Simulation summary

With r2SCAN+rVV10, we obtain for pentakis(dimethylamido)tantalum adsorbed on a full inhibitor layer of (dimethylamino)trimethylsilane (bound by SiMe3(NMe2) + H* → SiC3H9* + C2H7N; 0.7 per nm²) on methyl-terminated amorphous SiO₂ with residual OH (2.8 Si-CH₃ and 1.4 OH per nm²), a model of SiOCH (1.45 nm² supercell) (remark: not checked against measurements; one patch of a glass that a learned potential made; the slab may have a lower form) a molecular ΔE_ads (negative for binding) of -0.79 eV.